{"compound": "Sc₂RuIn", "space_group": "P4/mmm, #123", "system": "(101) slab, In-terminated, with Sc beneath and, on the other side, Sc-terminated, with Ru beneath", "method": "r2SCAN meta-GGA", "avg. surface energy γs [J m⁻²]": 1.78, "mean tensile surface stress τ (in-plane average) [N/m]": 1.6}
{"compound": "CdGa₄As₄S", "space_group": "R3m, #160", "system": "fluorine incorporated on the sulfur sublattice, under the most favorable growth conditions for the defect", "method": "r2SCAN with HSE06 band edges", "formation energy for EF in the middle of the band gap [eV]": 0.86}
{"compound": "ordered Cd₀.₅Zn₀.₅Se", "space_group": "R3m, #160", "system": "selenium self-interstitial, under the most favorable growth conditions for the defect", "method": "r2SCAN+rVV10 with HSE06 band edges", "formation energy for EF in the middle of the band gap [eV]": 1.51}
{"compound": "Ca2Ag3Au", "space_group": "Cm", "system": "(20-1) surface, ending in CaAg over Au and, on the other side, ending in CaAg over Ag", "method": "r2SCAN meta-GGA", "avg. surface energy γs [J m⁻²]": 0.74, "mean tensile surface stress τ (in-plane average) [N/m]": 0.4}
{"compound": "Ca3Ag4Ge4", "space_group": "Immm", "system": "(100) surface, ending in Ca3Ag4Ge4 over Ca3Ag4Ge4", "method": "r2SCAN meta-GGA", "surface energy σ [J m⁻²]": 1.05}
{"compound": "BaCuTeF", "space_group": "P4/nmm, #129", "system": "(100) slab, BaCuTeF-terminated, with BaCuTeF beneath", "method": "r2SCAN meta-GGA", "surface energy σ [J m⁻²]": 0.44}
{"compound": "Y₂BC", "space_group": "C2/m, #12", "method": "r2SCAN+rVV10", "vertical distance between the top and bottom atoms of a layer [Å]": 3.08, "bulk interlayer spacing [Å]": 6.11, "shortest interatomic distance between layers [Å]": 3.91}
{"compound": "ordered Hg₀.₅Zn₀.₅Se", "space_group": "Pna2₁, #33", "system": "nitrogen incorporated on the selenium sublattice, 4a (0.07, 0.61, 0.65)", "method": "r2SCAN+rVV10 with HSE06 band edges", "(-/0) thermodynamic transition level above the valence band edge [eV]": 0.05, "(-/0) thermodynamic transition level below the conduction band edge [eV]": 1.02}
{"compound": "ZnTe", "space_group": "F-43m, #216", "system": "iron interstitial", "method": "HSE06 hybrid DFT", "(+/2+) thermodynamic transition level above the valence band edge [eV]": 0.33, "(+/2+) thermodynamic transition level below the conduction band edge [eV]": 1.99}
{"compound": "ordered GeTe₀.₅Se₀.₅", "space_group": "Pmc2₁, #26", "system": "(110) slab, Ge₂TeSe-terminated, with Ge₂TeSe beneath", "method": "r2SCAN+rVV10", "computed E_gap at the surface [eV]": 0.32}
{"compound": "La₃Cu₃Sb₄", "space_group": "I-43d, #220", "system": "hydrogen interstitial", "method": "DD-RSH-CAM", "(0/+) thermodynamic transition level above the valence band edge [eV]": 0.32, "(0/+) thermodynamic transition level below the conduction band edge [eV]": 0.00}
{"compound": "Ca₂Sn", "space_group": "Pnma, #62", "system": "lanthanum incorporated on the calcium sublattice, 4c site (0.02, 0.25, 0.18), most favorable growth conditions for this defect", "method": "r2SCAN with HSE06 band edges", "remark": "further charges may be stable", "formation energy for EF in the middle of the band gap [eV]": 0.13}
{"compound": "bixbyite In₂O₃", "space_group": "Ia-3, #206", "system": "pair made of magnesium incorporated on the indium sublattice and magnesium incorporated on the indium sublattice", "method": "r2SCAN meta-GGA", "remark": "the host may rearrange around Mg_In–Mg_In(+1)", "(0/+) thermodynamic transition level above the valence band edge [eV]": 0.01}
{"compound": "AlV₃O₉", "space_group": "C2/c, #15", "system": "oxygen self-interstitial", "method": "r2SCAN with HSE06 band edges", "(+/2+) thermodynamic transition level above the valence band edge [eV]": 0.01, "(+/2+) thermodynamic transition level below the conduction band edge [eV]": 3.88, "(0/+) thermodynamic transition level above the valence band edge [eV]": 1.81, "(0/+) thermodynamic transition level below the conduction band edge [eV]": 2.09, "(2-/0) thermodynamic transition level above the valence band edge [eV]": 2.26, "(2-/0) thermodynamic transition level below the conduction band edge [eV]": 1.64}
{"compound": "CeCo₂Ge₂", "space_group": "I4/mmm, #139", "system": "(103) slab, Co-terminated, with Ge beneath", "method": "r2SCAN meta-GGA", "vacuum work function [eV]": 4.11}
{"compound": "ordered CdSe₀.₇₅S₀.₂₅", "space_group": "Pmn2₁, #31", "system": "cadmium vacancy, 2a (0, 0.16, 0)", "method": "r2SCAN+rVV10 with HSE06 band edges", "remark": "further charges may be stable", "(2-/-) thermodynamic transition level above the valence band edge [eV]": 1.02, "(2-/-) thermodynamic transition level below the conduction band edge [eV]": 0.71}